compound & symmetry & method & theoretical smallest direct gap [eV] \\
\hline
Sn5Ge3O8 & Imm2 & LDA & 0.605 \\
ZrAl2MgO6 & P4/mmm & HSE06@PBE & 4.694 \\